DFT results

Cu1 K1 Se1 [Cmcm], on the lattice of KCuS by r²SCAN (remark: without LO-TO splitting) => ω_max(Γ) 338 cm-1
TlNbOBr4 [C2], +5.4% shear strain between [010] and [100] by HSE => calculated energy band gap 1.77 eV
Br1 H4 I1 Li2 O2 [Pmm2], +1% uniaxial strain along [001], other dimensions held by r2SCAN+D3(BJ) => frequency of the lowest Γ-point optical mode (negative values denote imaginary frequencies) 45.18 cm-1, mean electronic dielectric constant ε_∞ 3.012, directionally averaged long-wavelength refractive index 1.736
ordered SnSSe0.5Te0.5 [P3m1] by TM => density of states N(E) averaged over approximately E_F ± 0.2 eV 0.206 states/eV per atom
Fe3 Ge1 Rh4 [P4/mmm], at 8 GPa by AM05 => V/N 12.6 Å³ per atom
Ga1 Nb2 Sb3 [P-4m2] by HSE => density of states N(E) averaged over approximately E_F ± 0.2 eV 0.214 states/eV per atom, Hill shear modulus 90.97 GPa, E_Hill 221.2 GPa, elastic modulus C11 226.6 GPa, elastic modulus C12 84.79 GPa, elastic modulus C13 61.39 GPa
C2 Y3 [R-3m] by rVV10 => formation enthalpy -0.35 eV/atom
Ag2 F6 Pt1 [R-3], +2.25% shear strain between [1-100] and [0001] by GGA-PBEsol => static ε_r 7.2